With DFT (LDA), we obtain for tetragonal Zn2AgBO4 (100) (I-42m, No. 121) (film thickness 11.8 Å) an electron affinity of 6.11 eV.

With SOGGA, we obtain for hexagonal Pb3Zr5Se (P6_3/mcm, No. 193) a density of states within about 0.4 eV of the Fermi level of 0.538 states/eV per atom.

With PBEsol+DMFT, we obtain for a neutral Hf vacancy in half-Heusler HfRhAs (F-43m) (24-atom cell) a largest lasting moment of a d shell in the paramagnet of 0.090 μB and a largest instantaneous moment of a d shell of 1.121 μB.

Calculations on tetragonal Al4NiPtRu2 (110) (P4/mmm, No. 123) (film thickness 8.5 Å) with r²SCAN+rVV10 yield a surface energy of 2.28 J/m².

With DFT-r2SCAN, we obtain for In2S (P21/m) an elastic Debye temperature of 225.1 K.

With DFT (LDA), we obtain for rhombohedral InSbSe2 (10-10) (R-3m, No. 166) (film thickness 4.8 Å) a work function of 4.73 eV.

With DFT-HSE06, we obtain for the (11-20) surface of PtNi3Al6 (P3m1) (8.1 Å film) a density of states within about 0.2 eV of the Fermi level of 0.302 states/eV per atom.

Calculations on rhombohedral ZrCrCN (11-20) (R3m, No. 160) (film thickness 7.9 Å) with HSE12s (remark: not the ground state) yield a theoretical band gap of 0.00 eV.

Calculations on a neutral Pd vacancy (V_{Pd}) (site 2 of 5) in tetragonal AgPd14Sc (P4/mmm, No. 123) (32-atom simulation cell) with DFT-HSE06 yield a density of states within about 0.4 eV of the Fermi level of 0.798 states/eV per atom.

Calculations on orthorhombic AgCuNa4Cs2O4 (Cmmm, No. 65) with DFT-HSE06 yield a density of 4.390 g/cm³, a mean distance to the nearest neighbour of 2.292 Å, a lattice constant a of 6.612 Å, a lattice constant b of 10.26 Å, a lattice constant c of 6.617 Å and a mean distance from Cu to its 2 nearest neighbours of 1.809 Å.

With DFT-HSE06, we obtain for hexagonal Al3TiZr2 (10-10) (P6_3/mmc, No. 194) (film thickness 9.3 Å) (remark: doubtful: it includes the strain energy of another functional's geometry) a surface energy of 1.75 J/m².

With DFT-PBEsol, we obtain for rhombohedral AlTa2C (R3m, No. 160) a formation energy of -0.57 eV per atom.

With HSEsol, we obtain for a neutral Au-on-Zn antisite in Y4Au3Zn (P4/mmm) (32-atom cell) a density of states within about 0.4 eV of the Fermi level of 0.480 states/eV per atom.

With DFT-HSE06, we obtain for Hf-site Ta (Ta_{Hf}) in trigonal InCuNiHf (P-3m1, No. 164) (site fraction 1/8) a density of states within about 0.4 eV of the Fermi level of 0.378 states/eV per atom.

With DFT-r2SCAN, we obtain for IrRh4Al5 (P4/mmm) a lattice constant a of 2.979 Å, a lattice constant c of 14.91 Å, a density of 9.268 g/cm³, a mean distance to the nearest neighbour of 2.578 Å and a shortest distance between two atoms of 2.574 Å.

With DFT-HSE06, we obtain for a neutral Ta vacancy (V_{Ta}) (site 5 of 7) in orthorhombic Nb3Ta13 (Amm2, No. 38) (supercell of 32 atoms, under niobium-rich conditions) (remark: doubtful: it includes the strain energy of another functional's geometry) a formation energy of 2.84 eV.

Calculations on the (11-20) surface of Co3Ni2Ag (P-6m2) (3.8 Å film) with DFT-PBEsol yield a work function of 4.48 eV.

With MVS, we obtain for orthorhombic InIrSc2O8 (Cmmm, No. 65) a density of states within about 0.4 eV of the Fermi level of 0.361 states/eV per atom.

With optB88-vdW, we obtain for a neutral Hf vacancy (V_{Hf}) in tetragonal Al5CuHf (P4/mmm, No. 123) (28-site supercell, all Δμ = 0 relative to the elemental phases) (remark: doubtful: it includes the strain energy of another functional's geometry) a formation energy of 0.64 eV.

Calculations on P substituting for C (site 3 of 4) in Hf2Ti3Nb3C4 (P3m1) (1 in 16) with MS-PBEl (remark: doubtful: it includes the strain energy of another functional's geometry) yield a substitution energy of 1.21 eV.

With PBEsol+SOC, we obtain for tetragonal SmB2C2 (P4/mbm, No. 127) a density of states within about 0.2 eV of the Fermi level of 1.465 states/eV per atom, a largest spin moment on one atom of 5.269 μB and a largest orbital moment on one atom, in size of 1.669 μB.

Calculations on rhombohedral PtPd2Co (R3m, No. 160) with DFT-r2SCAN yield a magnetic moment of 0.76 μB per atom.

With DFT (LDA), we obtain for orthorhombic Al2GaAs3 (100) (Pmn2_1, No. 31) (film thickness 8.0 Å) (remark: doubtful: it includes the strain energy of another functional's geometry) a surface energy of 0.87 J/m².

Calculations on a (11-20) film of Al4Ni2RhIr (~8 Å thick ({110} of the parent cubic lattice), outermost Al replaced by Co) with N12 yield a theoretical band gap of 0.00 eV.

With DSH, we obtain for monoclinic Zn2GeSiN4 (Pm, No. 6) a theoretical widest gap near the Fermi level of 2.629 eV and a theoretical gap between filled and empty levels of 2.629 eV.

With MACE-MPA-0+D3(BJ) (machine-learned potential), we obtain for rhombohedral ScSiSe3 (R-3, No. 148) a volume of 23.4 Å³ per atom.

Calculations on the (001) surface of NdScO3 (Pnma) (11.1 Å film) with DFT-PBEsol yield an electron affinity of 3.58 eV.

Calculations on the (100) surface of Sn2SbSe4 (Fdd2) (6.9 Å film) with DFT-PBEsol yield a work function of 5.15 eV.

Calculations on monoclinic Zr2Hf2N3 (C2/m, No. 12) with DFT-PBEsol yield a bulk modulus of 222 GPa.

With DFT-HSE06, we obtain for tetragonal HgAg2GeTe4 (100) (I-42m, No. 121) (film thickness 15.8 Å) a theoretical band gap of 1.05 eV.

Calculations on Ru-site Pt (Pt_{Ru}) in tetragonal Al3Ru4Ti (I4/mmm, No. 139) (site fraction 1/16) with MS-B86bl yield a density of states within about 0.4 eV of the Fermi level of 0.608 states/eV per atom.

Calculations on trigonal Cd2MgS2Te (11-20) (P3m1, No. 156) (film thickness 8.5 Å) with DFT-HSE06 yield a mean distance to the nearest neighbour of 2.511 Å, a distance between the film's outermost nuclei of 7.573 Å and a shortest distance between two atoms of 2.390 Å.